Simulation summary

According to r2SCAN meta-GGA, L12 AuAg3 (Pm-3m) has a density of 12.48 g/cm³, a mean distance to the nearest neighbour of 2.904 Å, a lattice constant a of 4.107 Å and a mean distance from the Au site to its 12 nearest neighbours of 2.904 Å. According to r2SCAN meta-GGA, ordered MoGe0.25Si1.75 (No. 25) has a density of 6.661 g/cm³, a mean distance to the nearest neighbour of 2.585 Å, a lattice constant a of 3.217 Å, a lattice constant b of 6.437 Å, a lattice constant c of 7.862 Å and a mean distance from the Mo site to its 10 nearest neighbours of 2.621 Å. At the r2SCAN meta-GGA level, Sc3Ru2Si (P4/mmm) shows a density of 6.059 g/cm³, a mean distance to the nearest neighbour of 2.759 Å, a lattice constant a of 3.291 Å, a lattice constant c of 9.238 Å and a mean distance from the Si site to its 14 nearest neighbours of 2.982 Å. According to r2SCAN meta-GGA, Bi2Sn3Sb6 (R3m) has a density of 7.323 g/cm³, a mean distance to the nearest neighbour of 3.009 Å, a lattice constant a of 4.411 Å, a lattice constant c of 60.74 Å and a mean distance from the Sb site to its first shell of neighbours of 3.074 Å. At the r²SCAN+D3(BJ) level, ordered ScOI0.5Br0.5 (No. 12) shows a density of 4.299 g/cm³, a mean distance to the nearest neighbour of 2.366 Å, a lattice constant a of 18.99 Å, a lattice constant b of 3.792 Å, a lattice constant c of 7.115 Å and a β of the conventional cell of 97.52 °. At the HSE06 hybrid DFT level, ordered Sr0.5Ca2.5Ga2As4 (No. 5) shows a density of 4.315 g/cm³, a mean distance to the nearest neighbour of 2.629 Å, a lattice constant a of 13.13 Å, a lattice constant b of 10.20 Å, a lattice constant c of 6.703 Å and a β of the conventional cell of 91.40 °. At the r2SCAN meta-GGA level, FeNiF6 (No. 148) shows a density of 4.108 g/cm³ and a lattice constant c of 13.24 Å. According to DFT (PBEsol), NdCu2Ge2 (I4/mmm) has a density of 8.158 g/cm³, a mean distance to the nearest neighbour of 2.565 Å, a lattice constant a of 4.090 Å, a lattice constant c of 10.14 Å and a mean distance from the Nd site to its 16 nearest neighbours of 3.202 Å. When it is measured, a = 4.129, c = 10.216 Å (CeAl2Ga2 type). According to r2SCAN meta-GGA, ZrTi2Pd3Zn6 (No. 44) has a density of 8.278 g/cm³, a mean distance to the nearest neighbour of 2.644 Å, a lattice constant a of 4.385 Å, a lattice constant b of 13.15 Å, a lattice constant c of 6.252 Å and a mean distance from Ti to its 8 nearest neighbours of 2.651 Å. According to r2SCAN meta-GGA, ordered Ba0.25Sr0.75LiSb (No. 12) has a density of 4.340 g/cm³, a mean distance to the nearest neighbour of 3.017 Å, a lattice constant a of 19.24 Å, a lattice constant b of 4.830 Å, a lattice constant c of 8.367 Å and a β of the conventional cell of 115.8 °. According to r2SCAN meta-GGA, NbCo4Al (No. 216) (+1.5% [001] uniaxial strain) has a density of 8.251 g/cm³, a mean distance to the nearest neighbour of 2.431 Å, a shortest distance from Co to its first shell of neighbours of 2.287 Å, a longest distance from Co to its first shell of neighbours of 2.359 Å and a mean transverse strain of -0.509 %. According to r2SCAN meta-GGA, GaO (No. 186) has a density of 5.350 g/cm³, a mean distance to the nearest neighbour of 2.016 Å, a lattice constant a of 3.128 Å, a lattice constant c of 6.282 Å and a shortest distance from Ga to another atom of 2.016 Å. At the r2SCAN meta-GGA level, Pt3InSb (No. 187) shows a density of 14.24 g/cm³, a mean distance to the nearest neighbour of 2.666 Å, a lattice constant a of 4.455 Å, a lattice constant c of 5.575 Å and a mean distance from the Pt site to its 11 nearest neighbours of 2.876 Å. At the r2SCAN meta-GGA level, ordered Mg0.75Hg0.25O (No. 12) shows a density of 6.556 g/cm³, a mean distance to the nearest neighbour of 2.108 Å, a lattice constant a of 10.38 Å, a lattice constant b of 3.093 Å, a lattice constant c of 5.427 Å and a β of the conventional cell of 101.3 °. At the HSE06 hybrid DFT level, HgMg2S2Se (No. 160) shows a density of 4.362 g/cm³, a mean distance to the nearest neighbour of 2.506 Å and a mean distance from Mg to its 4 nearest neighbours of 2.497 Å. At the DFT (PBEsol) level, AgZnSn (P63mc) shows a density of 7.229 g/cm³, a mean distance to the nearest neighbour of 2.629 Å, a lattice constant a of 4.539 Å, a lattice constant c of 7.517 Å and a mean distance from the Ag site to its 14 nearest neighbours of 3.474 Å. At the r2SCAN meta-GGA level, ordered Ta0.5Nb0.5Mo3 (No. 123) shows a density of 10.93 g/cm³, a mean distance to the nearest neighbour of 2.756 Å, a lattice constant a of 4.500 Å, a lattice constant c of 6.370 Å and a mean distance from the Mo site to its 8 nearest neighbours of 2.757 Å. According to r2SCAN meta-GGA, YFCl2 (No. 15) has a density of 3.612 g/cm³, a mean distance to the nearest neighbour of 2.479 Å, a lattice constant a of 8.880 Å, a lattice constant b of 5.786 Å, a lattice constant c of 6.799 Å and a β of the conventional cell of 109.7 °. According to r2SCAN meta-GGA, CaHfPt2 (No. 123) has a density of 12.65 g/cm³, a mean distance to the nearest neighbour of 2.880 Å, a lattice constant a of 3.333 Å, a lattice constant c of 7.191 Å and a mean distance from the Pt site to its 5 nearest neighbours of 2.823 Å. According to r2SCAN meta-GGA, Sr6S5 (No. 12) has a density of 3.439 g/cm³, a mean distance to the nearest neighbour of 3.015 Å, a lattice constant a of 7.403 Å, a lattice constant b of 12.82 Å, a lattice constant c of 7.405 Å and a β of the conventional cell of 109.5 °. At the r2SCAN meta-GGA level, Rh3PdGa2 (No. 10) shows a density of 11.06 g/cm³, a mean distance to the nearest neighbour of 2.579 Å, a lattice constant a of 4.447 Å, a lattice constant b of 2.905 Å, a lattice constant c of 6.551 Å and a β of the conventional cell of 100.4 °. At the r2SCAN meta-GGA level, ordered ScTa0.5Nb0.5Ge (No. 115) shows a density of 7.432 g/cm³, a mean distance to the nearest neighbour of 2.797 Å, a lattice constant a of 3.922 Å, a lattice constant c of 7.394 Å and a mean distance from the Ta site to its 8 nearest neighbours of 2.775 Å. At the HSE06 hybrid DFT level, Ba2BiTaO6 (No. 12) shows a density of 8.053 g/cm³, a mean distance to the nearest neighbour of 2.167 Å, a lattice constant a of 10.44 Å, a lattice constant b of 6.039 Å, a lattice constant c of 6.093 Å and a β of the conventional cell of 125.2 °. At the DFT (PBEsol) level, RbCs2NbO4 (No. 121) shows a density of 4.090 g/cm³, a mean distance to the nearest neighbour of 2.237 Å, a lattice constant a of 5.905 Å, a lattice constant c of 11.84 Å and a mean distance from the Cs site to its 4 nearest neighbours of 2.872 Å. At the r2SCAN meta-GGA level, Zr3Mo (No. 129) shows a density of 7.298 g/cm³, a mean distance to the nearest neighbour of 2.931 Å, a lattice constant a of 3.379 Å, a lattice constant c of 14.73 Å and a mean distance from the Zr site to its first shell of neighbours of 3.197 Å. At the r2SCAN meta-GGA level, Zr3CoAu5Al3 (Imm2) shows a density of 11.17 g/cm³, a mean distance to the nearest neighbour of 2.601 Å, a lattice constant a of 4.577 Å, a lattice constant b of 13.86 Å, a lattice constant c of 6.552 Å and a mean distance from the Co site to its 14 nearest neighbours of 3.013 Å. According to r2SCAN meta-GGA, ReRhCoSi (No. 216) has a density of 11.73 g/cm³, a mean distance to the nearest neighbour of 2.586 Å, a lattice constant a of 5.972 Å and a mean distance from the Re site to its 8 nearest neighbours of 2.586 Å. According to r2SCAN meta-GGA, CaTiN2 (No. 166) has a density of 4.154 g/cm³, a mean distance to the nearest neighbour of 2.199 Å, a lattice constant a of 3.130 Å, a lattice constant c of 16.39 Å and a mean distance from the Ti site to its 6 nearest neighbours of 2.125 Å. At the r2SCAN meta-GGA level, Sc2TiGeC (P4/mmm) shows a density of 4.538 g/cm³, a mean distance to the nearest neighbour of 2.325 Å, a lattice constant a of 4.416 Å, a lattice constant c of 4.173 Å and a mean distance from the Ge site to its 12 nearest neighbours of 3.066 Å. At the r2SCAN meta-GGA level, Ac3LuO4Se2 (No. 8) shows a density of 8.333 g/cm³, a mean distance to the nearest neighbour of 2.511 Å, a lattice constant a of 16.19 Å, a lattice constant b of 4.132 Å, a lattice constant c of 7.148 Å and a β of the conventional cell of 116.0 °. According to r2SCAN meta-GGA, Fe2P-type Pd2Ge has a density of 10.52 g/cm³, a mean distance to the nearest neighbour of 2.533 Å, a lattice constant a of 6.708 Å, a lattice constant c of 3.470 Å and a mean distance from Pd to its 10 nearest neighbours of 2.758 Å. When it is measured, the density is 10.69 g/cm³ (Fe2P type, X-ray density) and a = 6.712, c = 3.408 Å (Fe2P type). At the r2SCAN meta-GGA level, KSc2NbO6 (No. 146) shows a density of 4.124 g/cm³, a mean distance to the nearest neighbour of 2.051 Å, a lattice constant a of 5.481 Å, a lattice constant c of 14.76 Å and a mean distance from the Sc site to its 6 nearest neighbours of 2.136 Å.